Within LAK on r²SCAN geometries, a Ga atom (neighbours O at 1.81, 1.84 and 1.94 Å; H at 1.54 Å; nearest metal In at 2.94 Å; 1.54 Å from the defect) at an O vacancy holding one H (charge -1; as H on metal; the missing O was bonded to 2 In and 1 Ga; nearest metals In at 1.8 Å, Ga at 2.1 Å, In at 2.4 Å, In at 3.5 Å and Ga at 3.5 Å) in amorphous InGaZnO4 (cooled at 270 K/ps) (remark: such values missed their lab check; a learned potential made the glass; it may ionize in a larger cell; metals trap two of the electrons, and in HSE06 such forms are almost never as stable as charge +1) is found to have a quadrupole coupling C_Q of ⁷¹Ga of 33.8 MHz and a field-gradient asymmetry η of 0.81.